First-principles data

CoV3P4 (Pm) was studied in r2SCAN meta-GGA, where its ΔH_f equals -0.74 eV/atom.

Au₃Cd₄ intermetallic (Immm) was studied in GGA-PBEsol, where its ΔH_f equals -0.15 eV/atom.

Within DFT-LDA, LiTaI6 (C2/m) (remark: doubtful: it includes the strain energy of another functional's geometry) is found to have a ΔH_f of -1.06 eV/atom.

Within DFT-LDA, Ti₃S₄Te₂ (P3̄m1) (remark: doubtful: it includes the strain energy of another functional's geometry) is found to have a ΔH_f of -1.21 eV/atom.

Within WC, LaFe₂Ga intermetallic (P6₃/mmc) (remark: doubtful: it includes the strain energy of another functional's geometry) is found to have a ΔH_f of -0.06 eV/atom.

Ta₂Pt intermetallic (I4/mcm) was studied in PET-OMat-S (machine-learned potential), where its ΔH_f equals -0.43 eV/atom.

the lead magnesium selenide PbMgSe₂ (P4/mmm) was studied in r2SCAN meta-GGA, where its ΔH_f equals -0.59 eV/atom.

the rubidium indium bismuth chloride Rb₂InBiCl₆ (Fm3̄m) was studied in HSE06 hybrid DFT, where its ΔH_f equals -1.41 eV/atom.

Within SevenNet-0+D3(BJ) (machine-learned potential), NaAlTe2 (P-3m1) is found to have a ΔH_f of -0.63 eV/atom.

Ca₂Al₂S₂Se₃ (P3̄m1) was studied in rev-vdW-DF2, where its ΔH_f equals -1.51 eV/atom.

the barium strontium aluminum sulfide BaSrAl₄S₈ (C222) was studied in PBEsol+D3(BJ) (remark: doubtful: it includes the strain energy of another functional's geometry), where its ΔH_f equals -1.57 eV/atom.

Within PET-MAD-S 1.6 (machine-learned potential), Ta2Ga3 (P-1) is found to have a ΔH_f of -0.20 eV/atom.

Within r2SCAN meta-GGA, CrPtGa (P3m1) is found to have a ΔH_f of -0.34 eV/atom.

Nb2WSiGe5 (C2) was studied in LAK (remark: doubtful: it includes the strain energy of another functional's geometry), where its ΔH_f equals -0.09 eV/atom.

Within DFT-LDA, Ag₂Al₂S₃Te (C2) (remark: doubtful: it includes the strain energy of another functional's geometry) is found to have a ΔH_f of -0.65 eV/atom.

ZrIn₂Ga intermetallic (I4/mmm) was studied in HSE06 hybrid DFT, where its ΔH_f equals -0.41 eV/atom.